Task: estimate the HSE06 on r2SCAN+rVV10 geometries result for a free-standing (011) slab of monoclinic (P21/c) Hf₀.₅Zr₀.₅O₂ with 7 cation layers (plane-by-plane Hf/Zr ordering, uncovered surfaces) (remark: this method missed its lab check; the k-mesh can miss a band edge).
Answer: bulk-referenced IP of the surface with the higher vacuum energy 7.40 eV and ionization energy from the bulk VBM at the surface with the lower vacuum level 6.97 eV

Q: What does r2SCAN+rVV10 give for a freestanding ZrO₂ membrane with (110) faces and 6 cation layers, derived from the tetragonal P42/nmc polymorph (Miller indices referred to a 3.6 × 3.6 × 5.2 Å cell, 2 HF adsorbed per 26 Å² surface cell on each side) (remark: the same calculation in HSE06 missed its lab check; sensitive to the arrangement of H; the k-mesh can miss a band edge)?
A: The ionization energy from the bulk VBM averaged over both surfaces is 7.58 eV.

Q: What does r2SCAN+rVV10 give for a vacuum-separated HfO₂ (110) slab containing 4 cation planes and constructed from the nonpolar orthorhombic structure (space group Pbcn) (Miller indices referred to a 4.9 × 5.7 × 5.2 Å cell, 3 H₂O adsorbed per 39 Å² surface cell on each side) (remark: the same calculation in HSE06 missed its lab check; some molecules are loosely bound and turn easily; sensitive to the arrangement of H; the k-mesh can miss a band edge)?
A: The ionization energy from the bulk VBM averaged over both surfaces is 7.46 eV.